First-principles data

We ran r2SCAN on Te2SeSO8 (Cm, monoclinic) (+3% biaxial strain in the (010) plane, other dimensions held) and found that its elastic strain energy is 5.280 meV per atom and its ⟨σ∥⟩ (tension positive) is 1.671 GPa.